the reaction AlH(CH3)2* → Al(CH3)2* + H* on Al-terminated γ-TiAl(110) precovered with 8.8 Cl per nm², 1.37 nm² cell / rev-vdW-DF2 (remark: the layer has a lower arrangement that the search missed; the surface itself rearranges; counts from the reactant's rearranged layer; the top may be too high, as its layer is in a higher form than the reactant's; the search may have missed a lower arrangement of the layer; may include a further rebuilding of the surface; the layer is metastable) / transition-state Al–H bond length for the bond being broken: 2.20 angstrom / imaginary frequency of the transition state (magnitude, rigid slab): 40 cm⁻¹ / net charge on the adsorbate at the saddle point (Bader partitioning): 0.16 e / ZPE correction to the forward barrier: -0.03 eV
intermediate in the gas-phase ligand metathesis ReCl5 + BH3 → ReHCl4 + BH2Cl, triplet state, old and new bonds both present / PBE0-D3(BJ)//ωB97X-D3(BJ) (remark: not checked against measurements; strong spin-orbit coupling is left out) / enthalpy minus the summed enthalpies of the isolated reactants, all at 298 K: -91.9 kJ/mol
GaSb (F-43m) with P on 3.12% of the Sb sites (5.5×10²⁰ cm⁻³), periodic array of neutral dopants, at the undoped r2SCAN+rVV10 lattice, no spin-orbit coupling / TASK on r²SCAN geometries (remark: not checked against measurements; other states lie between the host-like edges) / theoretical E_LUMO − E_HOMO of the doped cell over the sampled k-points: 0.779 eV
bilayer of PtSSe (Se-Pt-S from the bottom) on PtSSe (S-Pt-Se from the bottom) in AbC AcB stacking, stacking listed bottom to top, anions in uppercase / r²SCAN+rVV10 (remark: not checked against measurements) / distance from the top atomic plane of the lower layer to the bottom atomic plane of the upper layer: 3.096 angstrom / electrostatic potential difference (vacuum above minus vacuum below): 75.3 mV / interlayer shear phonon frequency with the layers treated as rigid: 16.4 cm⁻¹ / rigid-layer LBM frequency: 25.4 cm⁻¹ / electrostatic potential offset Δφ of the upper layer relative to the lower (averaged over atomic positions): 68.1 mV / 2D electron density lost by the bottom layer to the top layer: -2.42 ×10¹² cm⁻²